Within HSE06, CdCa2Li6O6 (space group R-3) is found to have a computed bandgap of 5.07 eV. KNaZn2P2 (space group Pmma) was studied in r2SCAN+rVV10, where its ρ_calc equals 3.22 g/cm^3, its E_compound − E_competing phases equals 22 meV atom⁻¹ and its cohesive energy per atom equals 2.62 eV atom⁻¹.